InGaZnO$_{4}$ in the amorphous phase, O atom (bonded to 1 In, 1 Ga and 1 Zn; 3.73 Å from the defect) at an O vacancy holding two H (charge +2; as one H on metal and a hydroxyl; the missing O was bonded to 2 In, 1 Ga and 1 Zn; nearest metals Ga at 2.0 Å, In at 2.2 Å, Zn at 2.5 Å, In at 2.5 Å and Zn at 3.2 Å) | LAK on r2SCAN geometries (remark: such values missed their lab check; a learned potential made the glass) | quadrupole coupling C_Q of ¹⁷O 4.05 MHz